Computed values

1. monoclinic ordered Pt2Ge0.5Si0.5 in C2/m, (100)-oriented surface, film 13.3 angstroms in thickness: PBEsol D(E) averaged from about 0.2 eV below to about 0.2 eV above E_F 0.262 states/eV per atom
2. tetragonal LaC2 in I4/mmm: r²SCAN D(E) averaged from about 0.2 eV below to about 0.2 eV above E_F 0.325 states/eV per atom, average Fermi velocity 7.486 10⁵ m/s
3. rock-salt hafnium nitride, (110)-oriented surface, film 9.6 angstroms in thickness: LDA D(E) averaged from about 0.2 eV below to about 0.2 eV above E_F 0.401 states/eV per atom
4. orthorhombic TiTaGe2Si2 in F222, (110)-oriented surface, film 6.3 angstroms in thickness: PBEsol D(E) averaged from about 0.2 eV below to about 0.2 eV above E_F 0.533 states/eV per atom
5. orthorhombic NbWTe4 in Pmn2_1, atomically thin sheet, thickness 1 layer: LDA D(E) averaged from about 0.2 eV below to about 0.2 eV above E_F 0.303 states/eV per atom
6. CsCl-type SiCo in Pm-3m, (110) surface, 9.8 Å film: r²SCAN D(E) averaged from about 0.2 eV below to about 0.2 eV above E_F 0.306 states/eV per atom, DOS spin polarization near E_F 8.46 %, maximum site-projected spin moment 0.883 μB
7. AlCu in R-3m, (11-20) surface, 8.2 Å film: PBEsol D(E) averaged from about 0.2 eV below to about 0.2 eV above E_F 0.484 states/eV per atom
8. CaAl2Si2 in P-3m1, (11-20) surface, 6.2 Å film: r²SCAN D(E) averaged from about 0.2 eV below to about 0.2 eV above E_F 0.184 states/eV per atom
9. C40 TaSi2 in P6422, (0001) surface, 6.6 Å film: r²SCAN D(E) averaged from about 0.2 eV below to about 0.2 eV above E_F 0.808 states/eV per atom
10. hexagonal BaCu in P6_3/mmc, (10-10)-oriented surface, film 11.6 angstroms in thickness: PBE D(E) averaged from about 0.2 eV below to about 0.2 eV above E_F 0.786 states/eV per atom
11. L12 Pt3Zn in Pm-3m, (111) surface, 8.9 Å film: PBEsol D(E) averaged from about 0.2 eV below to about 0.2 eV above E_F 0.918 states/eV per atom
12. orthorhombic TlInBi2 in Pmma, (100)-oriented surface, film 4.8 angstroms in thickness: revPBE (remark: doubtful) D(E) averaged from about 0.2 eV below to about 0.2 eV above E_F 0.364 states/eV per atom
13. rhombohedral ordered Zr0.5Hf0.5C in R-3m: LDA D(E) averaged from about 0.2 eV below to about 0.2 eV above E_F 0.151 states/eV per atom, average Fermi velocity 5.749 10⁵ m/s
14. orthorhombic Co3Pd in Imm2: PBEsol D(E) averaged from about 0.2 eV below to about 0.2 eV above E_F 0.896 states/eV per atom, average Fermi velocity 3.400 10⁵ m/s, DOS spin polarization near E_F -69.30 %, maximum site-projected spin moment 1.855 μB
15. hexagonal ordered Sn0.5Ge0.5 in P6_3/mmc, (10-10)-oriented surface, film 7.1 angstroms in thickness: PBE (remark: doubtful) D(E) averaged from about 0.2 eV below to about 0.2 eV above E_F 0.500 states/eV per atom
16. TaNbC2 in P-3m1, (10-10) surface, 13.5 Å film: PBE (remark: doubtful) D(E) averaged from about 0.2 eV below to about 0.2 eV above E_F 0.448 states/eV per atom
17. L21 NbRu2Al, (110)-oriented surface, film 4.3 angstroms in thickness: r2SCAN+rVV10 D(E) averaged from about 0.2 eV below to about 0.2 eV above E_F 0.685 states/eV per atom
18. α-Sr2CrO4, (001)-oriented surface, film 18.8 angstroms in thickness: PBEsol+U D(E) averaged from about 0.2 eV below to about 0.2 eV above E_F 0.441 states/eV per atom, DOS spin polarization near E_F 99.99 %, maximum site-projected spin moment 2.131 μB
19. tetragonal TiTaRu2 in P4/mmm: PBEsol D(E) averaged from about 0.2 eV below to about 0.2 eV above E_F 0.838 states/eV per atom, average Fermi velocity 2.938 10⁵ m/s
20. bcc molybdenum, (001)-oriented surface, film 4.7 angstroms in thickness: LDA D(E) averaged from about 0.2 eV below to about 0.2 eV above E_F 2.181 states/eV per atom
21. face-centered cubic palladium, (110)-oriented surface, film 16.4 angstroms in thickness: PBEsol D(E) averaged from about 0.2 eV below to about 0.2 eV above E_F 2.196 states/eV per atom
22. RuIr in P-6m2: revPBE D(E) averaged from about 0.2 eV below to about 0.2 eV above E_F 0.876 states/eV per atom, average Fermi velocity 5.571 10⁵ m/s
23. Ni3CuSn2 in P-6m2: r²SCAN D(E) averaged from about 0.2 eV below to about 0.2 eV above E_F 0.455 states/eV per atom
24. tetragonal CePt2Si2 in P4/nmm, (100)-oriented surface, film 8.4 angstroms in thickness: PBEsol (remark: doubtful) D(E) averaged from about 0.2 eV below to about 0.2 eV above E_F 1.499 states/eV per atom
25. orthorhombic WMo2 in Fmmm, (001)-oriented surface, film 13.3 angstroms in thickness: LDA D(E) averaged from about 0.2 eV below to about 0.2 eV above E_F 0.781 states/eV per atom
26. trigonal PtCu5 in P-3m1, (10-10)-oriented surface, film 6.8 angstroms in thickness: PBEsol D(E) averaged from about 0.2 eV below to about 0.2 eV above E_F 0.415 states/eV per atom
27. L12 MnNi3 in Pm-3m, (111)-oriented surface, film 8.1 angstroms in thickness: LDA D(E) averaged from about 0.2 eV below to about 0.2 eV above E_F 1.530 states/eV per atom, DOS spin polarization near E_F -0.56 %, maximum site-projected spin moment 3.238 μB
28. tetragonal LaRh2As2 in P4/nmm, (100)-oriented surface, film 4.3 angstroms in thickness: PBE D(E) averaged from about 0.2 eV below to about 0.2 eV above E_F 0.922 states/eV per atom
29. hexagonal ScAu3 in P6_3/mmc, (0001)-oriented surface, film 4.8 angstroms in thickness: PBE (remark: doubtful) D(E) averaged from about 0.2 eV below to about 0.2 eV above E_F 0.404 states/eV per atom
30. orthorhombic MoPt2 in Immm, (001)-oriented surface, film 12.4 angstroms in thickness: r2SCAN+rVV10 D(E) averaged from about 0.2 eV below to about 0.2 eV above E_F 0.791 states/eV per atom
31. γ-TiCu, (100)-oriented surface, film 4.7 angstroms in thickness: PBE D(E) averaged from about 0.2 eV below to about 0.2 eV above E_F 1.163 states/eV per atom
32. monoclinic Nb5VN3 in Cm, (010)-oriented surface, film 4.6 angstroms in thickness: PBE D(E) averaged from about 0.2 eV below to about 0.2 eV above E_F 0.792 states/eV per atom